ZnO (space group P6_3mc) doped with 8.8×10²⁰ cm⁻³ of Ce replacing 2.08% of the Zn atoms (periodic array of neutral dopants, at the undoped r2SCAN lattice, site symmetry m, no spin-orbit coupling) was studied in LAK on r2SCAN geometries (remark: not checked against measurements; another form is close in energy, and other methods may prefer it; the relaxation didn't fully converge), where its mean energy of the second-lowest majority-spin Ce f level in the conduction band (above the valence band edge) equals 3.75 eV, its bottom of the second-lowest majority-spin Ce f level in the conduction band (above the valence band edge) equals 3.62 eV, its top of the second-lowest majority-spin Ce f level in the conduction band (above the valence band edge) equals 3.85 eV, its filling of the second-lowest majority-spin Ce f level in the conduction band equals 0.0 % and its share on Ce of the second-lowest majority-spin Ce f level in the conduction band equals 88 %.